Calculated properties

a free-standing (001) film of 6 cation layers cut from non-polar orthorhombic (Pbcn) ZrO2, indexed on a 5.0 × 5.6 × 5.2 Å cell, with 1 H2O taken up on each face per 28 Å² cell / LDA on r²SCAN+rVV10 geometries (remark: not checked against measurements; the Pbcn crystal isn't quite a minimum; it may have no barrier to the lower form; only metastable) / formation energy relative to monoclinic P21/c bulk and gas-phase H2O at 0 K: 392.7 meV per cation